CuScSeS (C2/m, monoclinic)
functional: TASK
calculated excess of the least direct gap over the band gap in TASK: 0.08 eV

Ba2ZnGe2O7 (P-421m, tetragonal)
functional: TASK
calculated excess of the least direct gap over the band gap in TASK: 0.21 eV

BaZnO2 (P3121)
functional: TASK
calculated excess of the least direct gap over the band gap in TASK: 0.02 eV

ZnIn2SnO6 (R3, rhombohedral)
functional: TASK
calculated excess of the least direct gap over the band gap in TASK: 0.06 eV